Calculated properties

We ran ωB97M-V/SMD//B3LYP-D4 on the aqueous cleavage of the Si-Si bond of SiH2-Si on an edge of a ten-atom cage cut from silicon and capped with H, as on a (100) face (a cluster model of silicon) by water (helped by H3PO4) (3 further explicit waters, etchant at 1 mol/L, direct path with no adduct) (remark: this method missed its lab check) and found that its gas-phase electronic contribution to the activation free energy at 25 °C is 81.6 kJ mol⁻¹, its contribution of implicit solvation to the free energy of activation at 25 °C is -7.7 kJ mol⁻¹, its vibrational zero-point term in the activation Gibbs energy at T = 25 °C is -3.4 kJ mol⁻¹, its ΔH_therm contribution to ΔG‡(25 °C) is 0.3 kJ mol⁻¹ and its −TΔS contribution to ΔG‡ at 25 °C is 57.5 kJ mol⁻¹.

We ran CCSD(T)//ωB97X-D3(BJ) on the gas-phase dissociative electron attachment e⁻ + FeCpH(CO) → FeCp(CO)⁻ + H (remark: not checked against measurements; some of this molecule's thresholds have a large triples correction) and found that its thermochemical onset at 0 K is 1.61 eV.

When atomic N adsorbed on fluorinated α-Al2O3(1-102), with 8.2 terminal F and 8.2 bridging F per nm² (coverage 0.82 per nm²) is calculated with HSE06-D3//r²SCAN+rVV10 (remark: not checked against measurements; the surface is metastable, as it has a lower form), the adsorption energy, negative when adsorption is favourable is -0.06 eV and the E(adsorbate/surface) − E(surface) − ½E(N2) is 4.84 eV.

When H2O2* → 2 OH* on Cp-precovered Rh(111) (1.9 Cp/nm²) (1.57 nm² cell) is calculated with rev-vdW-DF2 (remark: this method missed its lab check on clean surfaces' barriers), the intrinsic activation energy of the surface step, from the adsorbed reactant is 0.02 eV and the Ea of the reverse step, with the products adsorbed apart as the reference is 2.77 eV.

When molybdenum interstitial in amorphous Sc2O3 (charge +4, mean over cells) is calculated with DD-PBE0 on r²SCAN geometries (remark: not checked against measurements; a learned potential made the glass; a lower path may be missing), the migration barrier over 10 Å from the lowest-energy site is 5.57 eV.

We ran LAK on r²SCAN geometries on a Ga atom (bonded to 5 O at 1.89 to 2.01 Å) in In-Ga-Zn oxide (amorphous, 2:3:1 metal atomic ratio) (defect-free, quenched sample 6) (remark: such values missed their lab check; a learned potential made the glass) and found that its ⁷¹Ga NMR quadrupolar coupling parameter C_Q is -6.0 MHz.

When Ti diffusion along the Σ3(112)[1-10] symmetric tilt GB in fcc Cu is calculated with GGA-PBEsol (remark: the same calculation in r2SCAN missed its lab check), the energy of Ti in the substitutional position above its ground-state configuration there is 0.00 eV, the relative stability of the Ti_Cu–V_Cu pair (energy above the most stable Ti state there) is 0.81 eV and the Ti interstitial(cy) energy relative to the Ti ground-state configuration there is 1.19 eV.

We ran r²SCAN+rVV10//rev-vdW-DF2 on the loss of one H atom from adsorbed CH3OH to the Mo(321) surface, leaving CH2OH* and H*, at a (CH3)3CN precoverage of 3.0 per nm² (1.67 nm² cell) (remark: the same calculation in rev-vdW-DF2 missed its lab check on clean surfaces' barriers; the layer has a lower arrangement that the search missed; the layer rearranges into a higher form than its reference, and a lower one may exist; the search may have missed a lower arrangement of the layer; any barrier to entering the layer is left out) and found that its apparent activation energy relative to the gas-phase reactant is -0.13 eV.

We ran DD-PBE0 on HSE06 geometries on a pair made of a silicon dopant on a hafnium site and a niobium dopant on a hafnium site in baddeleyite-type HfO2 (charge -2, spin 1/2, about C1 symmetry, nucleus: Nb with 7 O at 2.09 to 2.30 Å, part of the defect and with the most spin) (remark: may be spin-contaminated) and found that its spin-up minus spin-down electron count in the atom's Voronoi cell is 1.494 electrons.

We ran a mean-field microkinetic model on optB88-vdW//rev-vdW-DF2 (worse than guessing on published processes) on Ru thermal ALD process RuCp2/HCOOH on Ru(10-11) (doses: 10 Pa for 2 s then 100 Pa for 10 s, with 5 s purges) (remark: this model missed its lab check; the model has no sink for the precursor's carbon, so any that stays limits growth; self-limited growth) and found that its net growth per cycle of ruthenium at a deposition temperature of 400 °C is 2.0 atoms/nm².

We ran LAK on r²SCAN geometries on an O atom (bonded to 1 In and 2 Ga; 3.30 Å from the defect) at an O vacancy (charge +2; the missing O was bonded to 2 In and 1 Ga; nearest metals In at 2.1 Å, In at 2.7 Å, Ga at 3.0 Å, Ga at 3.0 Å and Ga at 3.2 Å) in non-crystalline In-Ga oxide of metal composition In:Ga = 1:1 (remark: such values missed their lab check; a learned potential made the glass; includes a lasting rearrangement of the glass) and found that its ¹⁷O quadrupole coupling constant (C_Q) is 5.18 MHz.

We ran RPBE on r²SCAN geometries on K on Ta's site in Ta (Im-3m) (remark: not checked against measurements; may not be converged with the cell's size) and found that its solution energy of K relative to bulk K is 6.29 eV.

When a Zn atom (bonded to 4 O; 3.88 Å from the defect) at interstitial H (charge -1; as a hydroxyl; nearest metals Zn at 2.3 Å, Zn at 2.7 Å, Zn at 2.7 Å, Ga at 2.8 Å and In at 2.8 Å) in In-Ga-Zn oxide (amorphous, 1:1:4 metal atomic ratio) is calculated with r²SCAN (remark: such values missed their lab check; a learned potential made the glass; metals trap two of the electrons, and in HSE06 such forms are almost never as stable as charge +1; includes a lasting rearrangement of the glass), the ⁶⁷Zn quadrupolar coupling constant C_Q is 21.5 MHz and the electric field gradient asymmetry parameter is 0.45.

When Hf0.5Zr0.5O2 in the tetragonal P42/nmc phase with 6.25% magnesium and 12.5% niobium substitution on the cation sublattice (stress-free, one quasi-random Hf13Zr13Nb4Mg2O64 cell) is calculated with HSE (remark: not checked against measurements; the tetragonal cell is distorted, and is tetragonal only on average), the calculated band gap (counting any defect levels) is 4.71 eV.

When the band of the C-C stretch of CH3 bonded to C (mixed with the wag of CH2 bonded to C and Ru; rock of CH2 bonded to C and Ru; the higher in wavenumber of 2 such; one mode per cell) at the reacting site after the step Ru(dmbd)(CO)3 → Ru(dmbd)(CO)2* + CO* (dmbd = 2,3-dimethylbutadiene) on bare Al(111) surface (1.1 nm² cell) is calculated with r²SCAN+rVV10 (remark: the product may have lower forms), the mean internuclear distance r of the bonds taking part in the stretch is 1.497 Å, the k∥ (Cartesian, interatomic, along the bond) is 20.5 eV/Å² and the contrib. of named motion to band is 32 %.

We ran GGA-PBEsol on the band of the Si-C stretch of CH3 bonded to Si (one mode per cell) at the reacting site after the step SiH3CH3(g) → SiH3* + CH3* (at the two atoms of one dimer (bare Si and bare Si)) on otherwise H-covered Si(001)-2×1 (2.4 nm² cell) (remark: the product may have lower forms) and found that its harmonic wavenumber is 673 cm⁻¹.

When the reaction Zr-O + NH3 → Zr-NH2 + H-O of one molecule with one Zr-O bond in ZrSiO4 glass (at one 1.93 Å bond picked for a low transition state and for a low product, with the attacked Zr bonded to 7 O, and the leaving O to 2 Zr at an angle of 116° to the bond) is calculated with r²SCAN on r²SCAN+rVV10 geometries (remark: barely checked against measurements; a learned potential made the glass; other bonds change too; probably about 0.2 eV too low, to judge by coupled cluster on molecules; the search is unsure in glasses with a metal; the attacked bond doesn't fully break), the saddle-point energy (isolated molecule + pristine glass taken as zero) is 0.32 eV and the ETS − E(lowest state of the molecule beside the bond) is 0.85 eV.

When SiH2I2(ads) → SiHI2(ads) + H(ads) on Si-terminated IrSi(011), axes b < a < c, at an Cl precoverage of 8.9 nm⁻² (1.57 nm² cell) is calculated with rev-vdW-DF2 (remark: this method missed its lab check on clean surfaces' barriers; only an estimate, as no saddle converged), the Ea of the reverse step, with the products adsorbed apart as the reference is 2.12 eV and the apparent activation energy relative to the gas-phase reactant is 0.49 eV.

We ran r²SCAN+rVV10 on a surface Pt atom (bonded to 9 Pt, and to N of the adsorbate; 0.2 Å above the adsorbate-free surface's top heavy atom) beside reacted SiMe3(NHSiMe3) (split into C5H16NSi2 (on Pt) and CH3 (on Pt)) on bare Pt(111) (coverage 0.94 per nm²) (remark: other products may be lower) and found that its smallest bond length d(Pt–Pt) is 2.79 Å, its largest bond length d(Pt–Pt) is 2.93 Å and its surface–adsorbate Pt–N bond length is 2.18 Å.

When the etch step (*N)2SiF2 + HCl(g) → (*N)SiClF2 + *NH (HCl breaking the Si-N back bond; once the site has reacted with 1 HF) on NH2/NH-terminated a-Si3N4 (4.3 NH2 nm⁻², 4.3 NH nm⁻²) (at the Si that starts bonded to F at 1.59, F at 1.60, N at 1.71 and N at 1.73 Å, whose 1.71 Å bond breaks, 1.16 nm² cell) is calculated with r²SCAN+rVV10 (remark: its edge-sharing tetrahedra may be unusually reactive; one patch of a glass that a learned potential made; one site of one small amorphous model; the surface is metastable, as it has a lower form), the Δμz per cell (surface with adsorbed products − initial surface, z pointing out of the surface) is 0.03 e Å.

When an As dangling bond (backed by two Ga and one Al) with added OH near the interface of Al2O3 on As-terminated GaAs(001) (1.0 Å into the GaAs from interface 2, the lower As-terminated (001) face of GaAs against Al2O3) is calculated with HSE (remark: one site in one model; the site was built around H, so may be tight; a lower structure may be missing; the passivant also bonds to other atoms; not checked against measurements), the ΔE_pass vs. O2 and H2 molecules, Fermi level at the GaAs midgap (exothermic < 0) is -2.57 eV and the passivation energy ΔE_pass with H2O as precursor and 1/2 H2 as by-product (negative = exothermic), EF at midgap of GaAs is 0.04 eV.

When a surface S atom (bonded to Ge, and to W of the adsorbate; 0.1 Å above the adsorbate-free surface's top heavy atom) beside the adsorbed product of the step S-H* + WF6 → S-WF5* + HF on Ge(100)(2×1) with 0.5 ML SH and 0.5 ML H paired on each dimer, with SH confined to one side of the row (coverage 0.78 per nm²) is calculated with PBEsol ΔSCF on r²SCAN+rVV10 geometries (remark: its lab check passed, but had no case like this; the product may have lower forms; less sure, as electrons probably drifted into a level that the hole pulls down), the BE(S 2p3/2) relative to E_vac of the surface prior to adsorption (single-line experimental calibration) is 166.90 eV.

When on Ni(111), the step Ni(cyclo-C(CHCH3)CHCHCHCH)(a) → Ni(a) + cyclo-C(CHCH3)CHCHCHCH(a) is calculated with harmonic transition-state theory on rev-vdW-DF2 (remark: this method missed its lab check on barriers; an adsorbate's ring lies on the surface, and has nearly left its metal), the log10 k_fwd (s⁻¹) at 200 °C is 8.7, the log10 k_fwd (s⁻¹) at 300 °C is 9.3 and the log10 k_fwd (s⁻¹) at 400 °C is 9.8.

When layered hexagonal AlN alloyed with Zn and Ti (16.7% and 16.7% of the cation sublattice, respectively), flat layers imposed (clamped to the wurtzite phase's (0001) plane at +3% biaxial strain, one quasi-random Al32Zn8Ti8N48 cell) is calculated with r²SCAN (remark: not checked against measurements), the energy above the wurtzite film is 151.8 meV per formula unit.

When Ge on Si's site at the Si core of the basal 30° Shockley partial in SiC (P63mc) (4H polytype, Burgers vector 1/3⟨1-100⟩, line along ⟨11-20⟩, glide plane (0001), core structure: glide set, with its core atoms paired along the line, one defect per 12.3 Å of line) is calculated with HSE06 on r²SCAN geometries (remark: the same calculation in r2SCAN missed its lab check in Si), the defect–dislocation binding energy at EF = EV + 0.72 eV, positive for attraction is 0.15 eV and the defect–dislocation binding energy at EF = EV + 2.96 eV, positive for attraction is 0.14 eV.

We ran LAK on r²SCAN geometries on a Ga atom (neighbours O at 1.83, 1.90, 1.93 and 2.01 Å; nearest metal Ga at 2.88 Å; 1.76 Å from the defect) at an O vacancy (charge +1; the missing O was bonded to 2 Ga and 1 Zn; nearest metals Ga at 1.7 Å, Ga at 1.8 Å, Zn at 2.1 Å, Zn at 3.1 Å and Ga at 3.3 Å) in amorphous Ga-Zn oxide (Ga:Zn = 2:1) (remark: not checked against measurements; a learned potential made the glass; the isotropic part lacks core polarization; this form is never the stable one in HSE06) and found that its isotropic hyperfine parameter for ⁶⁹Ga is 457 MHz, its ⁶⁹Ga hyperfine tensor eigenvalue closest to zero is 427 MHz, its intermediate-magnitude principal value of the ⁶⁹Ga hyperfine tensor is 429 MHz and its ⁶⁹Ga hyperfine coupling Azz (largest-magnitude principal value) is 514 MHz.

We ran r²SCAN on an osmium dopant on a silicon site in Si1 Ti1 (Pnma, no. 62) (remark: not checked against measurements) and found that its dissolution energy of Os with elemental bulk Os and Si as reference states is 1.71 eV.

When interstitial hydrogen in cubic BAs (F-43m, no. 216) (net spin 1 μB at charge 0 and 0 μB at charge -1, in a metastable form at charge -1) is calculated with r²SCAN, the mass-weighted atomic displacement between the relaxed 0 and -1 charge states is 1.49 amu^½ Å and the largest atom displacement on changing charge state, 0/-1 is 0.16 Å.

We ran ωB97M-V/SMD//B3LYP-D4 on Int2 (MoO2(OH)-OMoO2OH + H2SO4, Mo–O cleavage, MoO3 cluster model, aq.) (3 further explicit waters, etchant at 1 mol/L, its parts already together, a path on which the metal first binds the new group; at this point: with the bond whole and a new group other than water on the metal) and found that its Mo-O WBO (bond to leaving group) is 0.21, its IAO charge on the central Mo atom is 1.88 e and its net atomic charge of the leaving O from IAO population analysis is -0.81 e.

When the reaction HfH(cyclo[CCHCHCHCH])CpCl* → HfH(cyclo[CCHCHCHCH])(Cp)* + Cl* on Hf/N-terminated HfN(100) is calculated with harmonic transition-state theory on optB88-vdW//rev-vdW-DF2 (remark: the same calculation in rev-vdW-DF2 missed its lab check on barriers), the log10 k_fwd (s⁻¹) at 200 °C is 9.9, the log10 k_fwd (s⁻¹) at 300 °C is 10.4, the log10 k_fwd (s⁻¹) at 400 °C is 10.7 and the base-10 logarithm of the per-site reverse rate constant in s⁻¹ at 300 °C and unit coverages is 11.6.

When N diffusion along the coincidence interface of Ir(111) with Ti-terminated TiN(111) (matched at 16:13 surface cells, rotated by 13.9°, TiN strained by 0.8% and 0.8%) is calculated with GGA-PBEsol (remark: the same calculation in r2SCAN missed its lab check; an idealized interface), the Q ∥ [-101] (incl. any defect formation) is 2.19 eV, the Q ∥ [1-21] (incl. any defect formation) is 2.19 eV, the activation energy difference relative to bulk diffusion, along the easiest direction is 0.08 eV and the activation enthalpy of s·δ·Dgb relative to volume diffusion, lowest-energy direction is -2.73 eV.

When the F-43m AlSb host with selenium incorporated at 3.12% of the antimony lattice positions (5.4×10²⁰ cm⁻³) (periodic array of neutral dopants, at the undoped r2SCAN+rVV10 lattice, no spin-orbit coupling) is calculated with LAK on r²SCAN geometries (remark: not checked against measurements; its carriers are neither clearly free nor bound), the valence-band shift ΔEv relative to the undoped crystal, aligned at the host cores is -0.057 eV, the spectral weight retained by the valence band edge is 97 % and the fraction of the valence band edge state on selenium is 0.8 %.